First-principles data

## Li1 O6 Pb2 Pd1 in No. 14
DFT (r2SCAN) results
ε1 at 633 nm: 7.9
imaginary relative permittivity (2nk) at 633 nm: 3.2